Computed values

1. O vacancy in the interfacial region between an amorphous Al2O3 film and the ZnO(11-20) substrate, 2.1 Å into the amorphous Al2O3 from interface 1, at a site bonded to 3 Al: TASK (remark: one site in one model; shallow levels aren't counted; a lower structure may be missing) stable charge across the gap of ZnO 2 e